Calculated properties

With r2SCAN meta-GGA, we obtain for the (11-20) surface of HfCo2 [P63/mmc] a work function Φ of 4.41 eV.

With r2SCAN meta-GGA, we obtain for the (311) surface of C15 HfW2 [Fd-3m] a work function Φ of 4.02 eV.

Calculations on ZrFe4Si2(130) surface [Pnnm, no. 58] with r2SCAN meta-GGA yield a work function Φ of 4.37 eV.

Calculations on PdPtSb2Se2(010) surface [Pca21, no. 29] with r2SCAN+rVV10 yield a work function Φ of 5.40 eV.

With r2SCAN meta-GGA, we obtain for ScFeRh2(211) surface [Fm-3m, no. 225] a work function Φ of 3.71 eV.

Calculations on Ti2TaN3(130) surface [Immm, no. 71] with r2SCAN meta-GGA yield a work function Φ of 2.83 eV.

Calculations on the (0001) surface of ScMg2 [P-3m1] with r2SCAN meta-GGA yield a work function Φ of 3.96 eV.

With r2SCAN+D4, we obtain for LaSbSe4(114) surface [P21/m, no. 11] a work function Φ of 4.55 eV.